{"compound": "monoclinic RbVO2(SeO4)·3H2O (100) surface", "space_group": "P21, #4", "system": "terminated by O (out of OSe) over H (out of OH), O (out of OH), O, Se (out of OSe) and H, from the bulk band edges", "method": "hybrid DFT (HSE06)", "ionization potential [eV]": 8.68}
{"compound": "monoclinic PtCu2O5 (001) surface", "space_group": "C2/c, #15", "system": "terminated by a half layer of O over a half layer of Pt, a half layer of O and O", "method": "DFT (r2SCAN)", "work function [eV]": 6.58}
{"compound": "monoclinic Be2MgS3", "space_group": "Cc, #9", "system": "substitutional F on the S site (F_S), Wyckoff position 4a (0.35, 0.4, 0.09)", "method": "r²SCAN with HSE06 band edges", "unpaired electrons (charge +1)": 0.00, "unpaired electrons (charge 0)": 1, "unpaired electrons (charge -1)": 0.00}
{"compound": "SiAs4Se8", "space_group": "F-43m", "system": "Sn on As's site", "method": "r²SCAN+rVV10 with HSE06 band edges", "zero phonon line (hole capture at charge -1) [eV]": 0.71, "relaxation energy (hole capture at charge -1) [eV]": 0.21, "mean phonon energy (hole capture at charge -1) [meV]": 23, "lower bound on the Huang Rhys factor (hole capture at charge -1)": 9.0, "classical barrier to nonradiative capture (hole capture at charge -1) [eV]": 0.30, "emission peak if radiative (hole capture at charge -1) [eV]": 0.50}
{"compound": "tetragonal In2GeSe (110) surface", "space_group": "I-42d, #122", "system": "terminated by In over GeSe, from the bulk band edges", "method": "r²SCAN+rVV10", "electron affinity [eV]": 4.82}
{"compound": "monoclinic Bi6ZnO15P2", "space_group": "C2, #5", "system": "Bi-on-Zn antisite defect (Bi_Zn)", "method": "r²SCAN with HSE06 band edges", "remark": "further charges may be stable", "transition level above valence band (+3/+1) [eV]": 1.05, "transition level below conduction band (+3/+1) [eV]": 3.01}
{"compound": "monoclinic zirconium(IV) oxide", "system": "substitutional Ta on the Zr site next to a Zr-site vacancy (Ta_Zr–V_Zr)", "method": "hybrid DFT (HSE06)", "remark": "the host may rearrange around Ta_Zr–v_Zr(0)", "net spin moment (charge 0) [μB]": 1}
{"compound": "tetragonal BeMgSe2", "space_group": "I-42d, #122", "system": "Be-on-Mg antisite defect (Be_Mg), in the growth environment that most promotes this defect", "method": "r²SCAN with HSE06 band edges", "formation energy with Fermi level at valence band top (charge +2) [eV]": 0.97, "formation energy with Fermi level at valence band top (charge +1) [eV]": 0.25, "formation energy with Fermi level at valence band top (charge 0) [eV]": 0.30, "formation energy with Fermi level at valence band top (charge -2) [eV]": 7.79}